| Formula | System | Theory | Remark | Result |
|---|---|---|---|---|
| a-Al2O3/a-InGaZn4O7 stack | In on Al's site (charge 0; 0.9 Å into the amorphous Al2O3 from the interface; nearest its centre are In at 0.0 Å, O at 2.0 Å and O at 2.0 Å) in a stack | PBEsol on HSE06 geometries | atoms' shifts narrowly missed their lab check; one small model of the interface | initial-state O 1s binding-energy shift caused by the defect (one atom 2.0 Å from the defect's centre, the 3rd highest in value of 3 sorts there) -0.01 eV; initial-state O 1s binding-energy shift caused by the defect (one atom 2.0 Å from the defect's centre, the 2nd highest in value of 3 sorts there) 0.05 eV; initial-state O 1s binding-energy shift caused by the defect (one atom 2.0 Å from the defect's centre, the highest in value of 3 sorts there) 0.19 eV; initial-state O 1s binding-energy shift caused by the defect (one atom 2.1 Å from the defect's centre) -0.13 eV; initial-state Zn 2p binding-energy shift caused by the defect (one atom 3.1 Å from the defect's centre) -0.05 eV; initial-state Al 2p binding-energy shift caused by the defect (one atom 3.2 Å from the defect's centre, the 3rd highest in value of 3 sorts there) -0.17 eV |
| amorphous Al2O3 on amorphous SiO2 | interstitial H (charge +1; 1.5 Å into the amorphous SiO2 from the interface; nearest its centre are H at 0.0 Å, O at 1.0 Å and O at 2.0 Å) in a stack | PBEsol on HSE06 geometries | atoms' shifts narrowly missed their lab check; one small model of the interface; includes a wider rearrangement of the stack | initial-state O 1s binding-energy shift caused by the defect (one atom 3.5 Å from the defect's centre, the lower in value of 2 sorts there) 0.10 eV |
| SiO2 on Si0.5Ge0.5(001) pseudomorphic to Si | O dangling bond (backed by one Si) (charge -1; 5.5 Å into the amorphous SiO2 from the interface; nearest its centre are O at 0.0 Å, Si at 1.5 Å and O at 2.7 Å) in a stack | PBEsol on HSE06 geometries | atoms' shifts narrowly missed their lab check; one small model of the interface; the alloy is an ordered stand-in | initial-state O 1s binding-energy shift caused by the defect (one atom 3.7 Å from the defect's centre) -0.76 eV; initial-state Si 2p binding-energy shift caused by the defect (one atom 3.8 Å from the defect's centre) -0.83 eV; initial-state O 1s binding-energy shift caused by the defect (one atom 3.9 Å from the defect's centre) -0.77 eV; initial-state O 1s binding-energy shift caused by the defect (one atom 4.0 Å from the defect's centre) -0.66 eV; initial-state O 1s binding-energy shift caused by the defect (one atom 4.2 Å from the defect's centre) -0.57 eV |
| amorphous ZrO2 on amorphous Al2O3 | O vacancy (charge 0; 3.0 Å into the amorphous Al2O3 from the interface; nearest its centre are Al at 1.6 Å, Al at 1.8 Å and Al at 2.1 Å) in a stack | PBEsol on HSE06 geometries | atoms' shifts narrowly missed their lab check; one small model of the interface | initial-state O 1s binding-energy shift caused by the defect (one atom 3.3 Å from the defect's centre) -0.17 eV; initial-state Al 2p binding-energy shift caused by the defect (one atom 3.3 Å from the defect's centre) 0.04 eV; initial-state O 1s binding-energy shift caused by the defect (one atom 3.4 Å from the defect's centre) 0.00 eV; initial-state Al 2p binding-energy shift caused by the defect (one atom 3.4 Å from the defect's centre) 0.02 eV |
| a-HfO2/a-In2O3 stack | O vacancy with 2 La in place of 2 Hf beside it (charge +2; 1.5 Å into the amorphous HfO2 from the interface; nearest its centre are La at 1.7 Å, La at 1.7 Å and O at 2.1 Å) in a stack | PBEsol on HSE06 geometries | atoms' shifts narrowly missed their lab check; one small model of the interface; includes a wider rearrangement of the stack | initial-state O 1s binding-energy shift caused by the defect (one atom 4.2 Å from the defect's centre) 0.05 eV |
| a-HfO2/a-InGaZn4O7 stack | Zn vacancy with added H (charge -1; 1.4 Å into the amorphous InGaZn4O7 from the interface; nearest its centre are H at 1.5 Å, O at 2.0 Å and O at 2.0 Å) in a stack | PBEsol on HSE06 geometries | atoms' shifts narrowly missed their lab check; one small model of the interface; includes a wider rearrangement of the stack; the passivant doesn't stay bonded at the defect | initial-state O 1s binding-energy shift caused by the defect (mean over 2 atoms 2.0 Å from the defect's centre, the lower in value of 2 sorts there) 0.04 eV; initial-state O 1s binding-energy shift caused by the defect (one atom 2.0 Å from the defect's centre, the higher in value of 2 sorts there) 0.58 eV; initial-state In 3d binding-energy shift caused by the defect (one atom 2.2 Å from the defect's centre) -0.13 eV; initial-state O 1s binding-energy shift caused by the defect (one atom 2.2 Å from the defect's centre) -0.03 eV; initial-state Ga 2p binding-energy shift caused by the defect (one atom 2.4 Å from the defect's centre) 0.40 eV; initial-state O 1s binding-energy shift caused by the defect (one atom 2.5 Å from the defect's centre) 0.11 eV |
| a-Al2O3/a-InGa3Zn2O8 stack | interstitial O (charge 0; 6.4 Å into the amorphous InGa3Zn2O8 from the interface; nearest its centre are O at 0.0 Å, Ga at 1.9 Å and Zn at 2.0 Å) in a stack | PBEsol on HSE06 geometries | atoms' shifts narrowly missed their lab check; one small model of the interface; includes a wider rearrangement of the stack; atoms move off their sites | initial-state O 1s binding-energy shift caused by the defect (one atom 2.8 Å from the defect's centre) 1.11 eV; initial-state O 1s binding-energy shift caused by the defect (one atom 3.0 Å from the defect's centre) 0.07 eV; initial-state O 1s binding-energy shift caused by the defect (one atom 3.1 Å from the defect's centre, the lower in value of 2 sorts there) 0.06 eV; initial-state O 1s binding-energy shift caused by the defect (one atom 3.1 Å from the defect's centre, the higher in value of 2 sorts there) 0.12 eV; initial-state O 1s binding-energy shift caused by the defect (one atom 3.2 Å from the defect's centre, the lower in value of 2 sorts there) -0.03 eV; initial-state O 1s binding-energy shift caused by the defect (one atom 3.2 Å from the defect's centre, the higher in value of 2 sorts there) 0.21 eV |
| Si4O5N2-covered Si(001) | N vacancy (charge +1; 0.4 Å into the amorphous Si4O5N2 from the interface; nearest its centre are O at 0.1 Å, Si at 1.6 Å and Si at 1.8 Å) in a stack | PBEsol on HSE06 geometries | atoms' shifts narrowly missed their lab check; one small model of the interface; atoms move off their sites | initial-state O 1s binding-energy shift caused by the defect (one atom 3.5 Å from the defect's centre) 0.44 eV; initial-state Si 2p binding-energy shift caused by the defect (one atom 3.6 Å from the defect's centre) 0.29 eV; initial-state Si 2p binding-energy shift caused by the defect (one atom 3.7 Å from the defect's centre) 0.40 eV; initial-state Si 2p binding-energy shift caused by the defect (one atom 3.8 Å from the defect's centre) 0.49 eV; initial-state Si 2p binding-energy shift caused by the defect (one atom 3.9 Å from the defect's centre) 0.36 eV |
| SiO2-covered Si(001) | regular Si-Si bond with added F (charge -1; 0.3 Å into the amorphous SiO2 from the interface; nearest its centre are Si at 1.3 Å, Si at 1.7 Å and F at 1.9 Å) in a stack | PBEsol on HSE06 geometries | atoms' shifts narrowly missed their lab check; one small model of the interface; the passivant doesn't stay bonded at the defect | initial-state O 1s binding-energy shift caused by the defect (one atom 3.7 Å from the defect's centre) -0.80 eV; initial-state Si 2p binding-energy shift caused by the defect (one atom 3.7 Å from the defect's centre) -0.31 eV; initial-state Si 2p binding-energy shift caused by the defect (one atom 4.0 Å from the defect's centre) -0.54 eV; initial-state Si 2p binding-energy shift caused by the defect (one atom 4.1 Å from the defect's centre) -0.80 eV; initial-state Si 2p binding-energy shift caused by the defect (one atom 4.2 Å from the defect's centre) -0.36 eV; initial-state Si 2p binding-energy shift caused by the defect (one atom 4.4 Å from the defect's centre) -0.24 eV |
| orthorhombic-phase Hf0.5Zr0.5O2 with TiN(111) top and bottom electrodes and 5.6 O atoms added per nm² | Si on Hf's site (2.0 Å into the orthorhombic Hf0.5Zr0.5O2 from the electrode's outer plane that the polarization points towards; nearest its centre are Si at 0.0 Å, O at 1.7 Å and O at 1.8 Å) in a stack | PBEsol on r²SCAN geometries | atoms' shifts narrowly missed their lab check; one small model of the interface; the oxide has a head-to-head domain wall; includes a wider rearrangement of the stack; atoms move off their sites | initial-state O 1s binding-energy shift caused by the defect (one atom 1.7 Å from the defect's centre) -0.40 eV; initial-state O 1s binding-energy shift caused by the defect (one atom 1.8 Å from the defect's centre) 0.15 eV; initial-state Ti 2p binding-energy shift caused by the defect (one atom 2.5 Å from the defect's centre, the lower in value of 2 sorts there) -0.69 eV; initial-state Ti 2p binding-energy shift caused by the defect (one atom 2.5 Å from the defect's centre, the higher in value of 2 sorts there) -0.10 eV; initial-state Hf 4f binding-energy shift caused by the defect (one atom 2.8 Å from the defect's centre) -0.37 eV; initial-state Ti 2p binding-energy shift caused by the defect (one atom 2.9 Å from the defect's centre) -0.22 eV |
| monoclinic HfO2(001) between Ti3AlC(001) electrodes | interstitial C (0.5 Å outside the electrode's outer plane; nearest its centre are C at 0.0 Å, Al at 2.0 Å and Al at 2.0 Å) in a stack | PBEsol on r²SCAN geometries | atoms' shifts narrowly missed their lab check; one small model of the interface; the stack's own moments are left out | initial-state O 1s binding-energy shift caused by the defect (one atom 2.9 Å from the defect's centre, the higher in value of 2 sorts there) -0.10 eV; initial-state O 1s binding-energy shift caused by the defect (mean over 2 atoms 3.1 Å from the defect's centre) -0.01 eV; initial-state C 1s binding-energy shift caused by the defect (mean over 2 atoms 3.2 Å from the defect's centre) -0.01 eV; initial-state O 1s binding-energy shift caused by the defect (one atom 3.2 Å from the defect's centre) -0.11 eV; initial-state Hf 4f binding-energy shift caused by the defect (one atom 3.3 Å from the defect's centre) 0.08 eV; initial-state Ti 2p binding-energy shift caused by the defect (mean over 2 atoms 3.8 Å from the defect's centre) -0.03 eV |
| HfO2-covered Si(001) | Si dangling bond (backed by three Si) with added Cl (charge 0; at the interface; nearest its centre are Cl at 1.1 Å, Si at 1.1 Å and Si at 2.8 Å) in a stack | PBEsol on HSE06 geometries | atoms' shifts narrowly missed their lab check; one small model of the interface | initial-state O 1s binding-energy shift caused by the defect (one atom 3.6 Å from the defect's centre, the higher in value of 2 sorts there) 0.00 eV; initial-state O 1s binding-energy shift caused by the defect (one atom 3.7 Å from the defect's centre) -0.02 eV; initial-state O 1s binding-energy shift caused by the defect (mean over 2 atoms 3.9 Å from the defect's centre) -0.10 eV; initial-state O 1s binding-energy shift caused by the defect (one atom 4.1 Å from the defect's centre) -0.02 eV; initial-state Si 2p binding-energy shift caused by the defect (mean over 2 atoms 4.2 Å from the defect's centre) -0.03 eV; initial-state O 1s binding-energy shift caused by the defect (one atom 4.3 Å from the defect's centre) 0.05 eV |
| Al2O3/4H-SiC(0001) stack | O vacancy (charge 0; 5.3 Å into the amorphous Al2O3 from the interface at the C face (000-1) of 4H-SiC; nearest its centre are Al at 1.3 Å, Al at 1.9 Å and O at 2.3 Å) in a stack | PBEsol on HSE06 geometries | atoms' shifts narrowly missed their lab check; one small model of the interface | initial-state O 1s binding-energy shift caused by the defect (one atom 3.1 Å from the defect's centre, the highest in value of 3 sorts there) -0.08 eV; initial-state O 1s binding-energy shift caused by the defect (one atom 3.4 Å from the defect's centre) -0.55 eV; initial-state O 1s binding-energy shift caused by the defect (one atom 3.5 Å from the defect's centre) -0.08 eV; initial-state O 1s binding-energy shift caused by the defect (one atom 3.6 Å from the defect's centre) -0.10 eV; initial-state Al 2p binding-energy shift caused by the defect (one atom 3.6 Å from the defect's centre) -0.19 eV |
| amorphous SiO2 between TiN(001) electrodes with 1.7 more O per nm² | La on Si's site (2.9 Å into the amorphous SiO2 from the electrode's outer plane; nearest its centre are La at 0.0 Å, O at 2.2 Å and O at 2.3 Å) in a stack | PBEsol on r²SCAN geometries | atoms' shifts narrowly missed their lab check; one small model of the interface; atoms move off their sites | initial-state O 1s binding-energy shift caused by the defect (one atom 2.2 Å from the defect's centre) -1.15 eV; initial-state O 1s binding-energy shift caused by the defect (one atom 2.3 Å from the defect's centre) -1.05 eV; initial-state O 1s binding-energy shift caused by the defect (one atom 2.5 Å from the defect's centre) 0.73 eV; initial-state N 1s binding-energy shift caused by the defect (one atom 2.9 Å from the defect's centre) 0.31 eV; initial-state O 1s binding-energy shift caused by the defect (one atom 3.3 Å from the defect's centre, the lower in value of 2 sorts there) 0.52 eV; initial-state O 1s binding-energy shift caused by the defect (one atom 3.3 Å from the defect's centre, the higher in value of 2 sorts there) 0.59 eV |
| a-Al2O3/a-InGaZnO4 stack | O vacancy with 2 N in place of 2 O beside it (charge +6; 0.1 Å into the amorphous Al2O3 from the interface; nearest its centre are N at 0.4 Å, N at 0.9 Å and Al at 2.3 Å) in a stack | PBEsol on HSE06 geometries | atoms' shifts narrowly missed their lab check; one small model of the interface; includes a wider rearrangement of the stack; an unsure alignment; atoms move off their sites | initial-state O 1s binding-energy shift caused by the defect (one atom 3.1 Å from the defect's centre, the lower in value of 2 sorts there) 1.22 eV; initial-state O 1s binding-energy shift caused by the defect (one atom 3.1 Å from the defect's centre, the higher in value of 2 sorts there) 1.32 eV; initial-state Al 2p binding-energy shift caused by the defect (one atom 3.3 Å from the defect's centre) 0.69 eV; initial-state In 3d binding-energy shift caused by the defect (one atom 3.3 Å from the defect's centre) 0.74 eV; initial-state O 1s binding-energy shift caused by the defect (one atom 3.5 Å from the defect's centre, the lower in value of 2 sorts there) 1.61 eV; initial-state O 1s binding-energy shift caused by the defect (one atom 3.5 Å from the defect's centre, the higher in value of 2 sorts there) 1.76 eV |
| SiO2 on the Si3N4 substrate | O vacancy (charge +2; 5.1 Å into the amorphous SiO2 from the interface; nearest its centre are O at 2.2 Å, O at 2.4 Å and Si at 2.5 Å) in a stack | PBEsol on HSE06 geometries | atoms' shifts narrowly missed their lab check; one small model of the interface | initial-state O 1s binding-energy shift caused by the defect (one atom 2.2 Å from the defect's centre) 1.91 eV; initial-state O 1s binding-energy shift caused by the defect (one atom 2.4 Å from the defect's centre) 1.26 eV; initial-state Si 2p binding-energy shift caused by the defect (one atom 2.5 Å from the defect's centre) 2.41 eV; initial-state O 1s binding-energy shift caused by the defect (one atom 2.7 Å from the defect's centre) 2.05 eV; initial-state O 1s binding-energy shift caused by the defect (one atom 2.8 Å from the defect's centre) 1.12 eV; initial-state Si 2p binding-energy shift caused by the defect (one atom 2.8 Å from the defect's centre) 1.14 eV |
| Al2O3 on cation-terminated In0.5Ga0.5As(001) | O vacancy (charge +2; at the interface; nearest its centre are O at 1.5 Å, Ga at 1.9 Å and Al at 1.9 Å) in a stack | PBEsol on HSE06 geometries | atoms' shifts narrowly missed their lab check; one small model of the interface; the alloy is an ordered stand-in | initial-state O 1s binding-energy shift caused by the defect (one atom 1.5 Å from the defect's centre) 1.24 eV; initial-state Ga 2p binding-energy shift caused by the defect (one atom 1.9 Å from the defect's centre) 0.40 eV; initial-state Al 2p binding-energy shift caused by the defect (one atom 1.9 Å from the defect's centre) 0.94 eV; initial-state O 1s binding-energy shift caused by the defect (one atom 2.3 Å from the defect's centre) 1.38 eV; initial-state In 3d binding-energy shift caused by the defect (one atom 3.1 Å from the defect's centre) 0.67 eV; initial-state As 3d binding-energy shift caused by the defect (one atom 3.1 Å from the defect's centre) 0.47 eV |
| amorphous HfO2 on amorphous SiO2 | interstitial H (charge -1; 2.3 Å into the amorphous SiO2 from the interface; nearest its centre are H at 0.0 Å, Si at 1.5 Å and O at 2.4 Å) in a stack | PBEsol on HSE06 geometries | atoms' shifts narrowly missed their lab check; one small model of the interface | initial-state O 1s binding-energy shift caused by the defect (one atom 3.3 Å from the defect's centre, the lower in value of 2 sorts there) -0.43 eV; initial-state O 1s binding-energy shift caused by the defect (mean over 2 atoms 3.3 Å from the defect's centre, the higher in value of 2 sorts there) -0.16 eV |
| Si(001)/SiO2/Hf0.5Zr0.5O2 stack | O vacancy (charge +2; 0.9 Å into the amorphous Hf0.5Zr0.5O2 from the SiO2/Hf0.5Zr0.5O2 interface nearest the channel's lower face; nearest its centre are O at 2.1 Å, Zr at 2.2 Å and O at 2.3 Å) in a stack | PBEsol on HSE06 geometries | atoms' shifts narrowly missed their lab check; one small model of the interface; includes a wider rearrangement of the stack; atoms move off their sites | initial-state O 1s binding-energy shift caused by the defect (one atom 2.1 Å from the defect's centre) 0.54 eV; initial-state Zr 3d binding-energy shift caused by the defect (one atom 2.2 Å from the defect's centre) -0.04 eV; initial-state O 1s binding-energy shift caused by the defect (mean over 2 atoms 2.3 Å from the defect's centre) 0.31 eV; initial-state Zr 3d binding-energy shift caused by the defect (one atom 2.4 Å from the defect's centre) -0.07 eV; initial-state O 1s binding-energy shift caused by the defect (one atom 2.7 Å from the defect's centre) 0.21 eV; initial-state O 1s binding-energy shift caused by the defect (one atom 2.8 Å from the defect's centre) -0.17 eV |
| amorphous HfO2/monolayer MoS2 stack | O vacancy (charge 0; 4.2 Å into the amorphous HfO2 from the interface; nearest its centre are Hf at 2.0 Å, O at 2.1 Å and Hf at 2.1 Å) in a stack | PBEsol on HSE06+D3(BJ) geometries | atoms' shifts narrowly missed their lab check; one small model of the interface | initial-state O 1s binding-energy shift caused by the defect (one atom 3.0 Å from the defect's centre, the 4th highest in value of 4 sorts there) -0.10 eV; initial-state O 1s binding-energy shift caused by the defect (one atom 3.0 Å from the defect's centre, the 3rd highest in value of 4 sorts there) -0.04 eV; initial-state O 1s binding-energy shift caused by the defect (one atom 3.0 Å from the defect's centre, the 2nd highest in value of 4 sorts there) 0.08 eV; initial-state O 1s binding-energy shift caused by the defect (one atom 3.0 Å from the defect's centre, the highest in value of 4 sorts there) 0.15 eV; initial-state O 1s binding-energy shift caused by the defect (mean over 3 atoms 3.1 Å from the defect's centre) 0.08 eV; initial-state Hf 4f binding-energy shift caused by the defect (one atom 3.2 Å from the defect's centre) -0.21 eV |
| orthorhombic Hf0.5Zr0.5O2(100) film on an amorphous SiO2 substrate | O vacancy (charge +2; 4.5 Å into the orthorhombic Hf0.5Zr0.5O2 from the interface; nearest its centre are O at 2.1 Å, O at 2.3 Å and Zr at 2.3 Å) in a stack | PBEsol on HSE06 geometries | atoms' shifts narrowly missed their lab check; one small model of the interface; the alloy is an ordered stand-in | initial-state O 1s binding-energy shift caused by the defect (one atom 2.7 Å from the defect's centre, the lower in value of 2 sorts there) 0.28 eV; initial-state O 1s binding-energy shift caused by the defect (one atom 2.7 Å from the defect's centre, the higher in value of 2 sorts there) 0.53 eV; initial-state O 1s binding-energy shift caused by the defect (one atom 2.8 Å from the defect's centre) 0.19 eV; initial-state O 1s binding-energy shift caused by the defect (one atom 2.9 Å from the defect's centre) 0.23 eV; initial-state O 1s binding-energy shift caused by the defect (one atom 3.0 Å from the defect's centre) 0.26 eV; initial-state Zr 3d binding-energy shift caused by the defect (one atom 3.2 Å from the defect's centre) 0.19 eV |
| amorphous Al2O3 film on bixbyite-phase In2O3(001) | W on In's site with added H (charge +4; at the interface; nearest its centre are O at 0.9 Å, H at 1.5 Å and W at 1.5 Å) in a stack | PBEsol on HSE06 geometries | atoms' shifts narrowly missed their lab check; one small model of the interface; includes a wider rearrangement of the stack | initial-state O 1s binding-energy shift caused by the defect (one atom 2.8 Å from the defect's centre) 1.54 eV; initial-state O 1s binding-energy shift caused by the defect (one atom 2.9 Å from the defect's centre, the lower in value of 2 sorts there) 1.81 eV; initial-state O 1s binding-energy shift caused by the defect (one atom 2.9 Å from the defect's centre, the higher in value of 2 sorts there) 2.40 eV; initial-state In 3d binding-energy shift caused by the defect (one atom 3.1 Å from the defect's centre) 1.15 eV; initial-state Al 2p binding-energy shift caused by the defect (one atom 3.1 Å from the defect's centre) 1.30 eV; initial-state Al 2p binding-energy shift caused by the defect (one atom 3.6 Å from the defect's centre) 1.05 eV |
| amorphous Al2O3 on β-Ga2O3(-201) | O vacancy (charge +2; 4.4 Å into the amorphous Al2O3 from the interface; nearest its centre are Al at 2.1 Å, Al at 2.2 Å and Al at 2.2 Å) in a stack | PBEsol on HSE06 geometries | atoms' shifts narrowly missed their lab check; one small model of the interface; the glass has partly ordered | initial-state O 1s binding-energy shift caused by the defect (one atom 2.5 Å from the defect's centre) 1.39 eV; initial-state O 1s binding-energy shift caused by the defect (one atom 2.7 Å from the defect's centre) 1.51 eV; initial-state O 1s binding-energy shift caused by the defect (one atom 2.8 Å from the defect's centre) 0.92 eV; initial-state O 1s binding-energy shift caused by the defect (one atom 2.9 Å from the defect's centre) 1.31 eV; initial-state Al 2p binding-energy shift caused by the defect (one atom 3.0 Å from the defect's centre) 0.97 eV; initial-state Al 2p binding-energy shift caused by the defect (one atom 3.1 Å from the defect's centre) 0.67 eV |
| amorphous HfO2 on amorphous In3GaZn2O8 | interstitial H (charge +1; 5.6 Å into the amorphous HfO2 from the interface; nearest its centre are H at 0.0 Å, O at 1.0 Å and O at 1.8 Å) in a stack | PBEsol on HSE06 geometries | atoms' shifts narrowly missed their lab check; one small model of the interface | initial-state O 1s binding-energy shift caused by the defect (one atom 2.8 Å from the defect's centre) 0.16 eV; initial-state O 1s binding-energy shift caused by the defect (one atom 2.9 Å from the defect's centre) 0.19 eV; initial-state Hf 4f binding-energy shift caused by the defect (one atom 3.0 Å from the defect's centre) 0.27 eV; initial-state O 1s binding-energy shift caused by the defect (one atom 3.0 Å from the defect's centre) 0.13 eV; initial-state Hf 4f binding-energy shift caused by the defect (one atom 3.1 Å from the defect's centre) 0.22 eV; initial-state O 1s binding-energy shift caused by the defect (one atom 3.1 Å from the defect's centre) 0.21 eV |